{"compound": "t-HfO₂ (110) slab in vacuum (P42/nmc, 4 cation layers)", "system": "H₂O adsorbed on both surfaces at 2 per 26 Å² each, indexed to lattice parameters 3.6, 3.6 and 5.2 Å", "method": "r2SCAN+rVV10", "remark": "not checked against measurements; the bare film was held to its symmetry; sensitive to the arrangement of H", "IE shift vs. bare film (from bulk Ev, avg. of both faces) [eV]": -2.52}